First-principles data

hexagonal Rh<sub>3</sub>V (P6<sub>3</sub>/mmc) by mBEEF → DOS within ~0.2 eV of E<sub>F</sub> 0.550 states/eV per atom
monoclinic C<sub>6</sub>H<sub>6</sub>F<sub>8</sub>O<sub>6</sub> (C2/c), at 1 GPa by r2SCAN+D3(BJ) → electron effective mass 2.95 m_e
tetragonal AgMn<sub>2</sub>Hf<sub>3</sub> (P4/mmm), at 5 GPa by PBEsol → calculated VBM–CBM gap 0.0 eV
rhombohedral Ga<sub>7</sub>N<sub>2</sub>As<sub>3</sub>Sb<sub>2</sub> (R3m) by HSE06 → DOS within ~0.4 eV of E<sub>F</sub> 0.092 states/eV per atom